crystal, symmetry, functional, result
monoclinic Mg3V2O5, C2/m, "LDA+U, by the generalised Bloch theorem", spin-spiral period from the generalized Bloch theorem 7 angstrom
cubic Y3Sn, Pm-3m, DFT-r2SCAN, bulk modulus B0 52 GPa